ThK$_{2}$Sb$_{2}$ (space group P-3m1) by DFT (PBEsol) (remark: doubtful) => harmonic average of the effective mass of holes over crystal directions 0.441 m0
ordered Ba$_{3}$In$_{2}$As$_{0.5}$P$_{3.5}$ (space group P1) by DFT (PBEsol) => harmonic average of the effective mass of holes over crystal directions 0.358 m0, Voigt–Reuss–Hill shear modulus 22.42 GPa, VRH Young's modulus 57.47 GPa, maximum zone-centre vibrational frequency of the computational cell 311.8 cm^-1, excess enthalpy over a mechanical mixture of C2/c Ba$_{3}$In$_{2}$P$_{4}$ and C2/c Ba$_{3}$In$_{2}$As$_{4}$ -3.113 meV/atom, VRH Poisson's ratio 0.282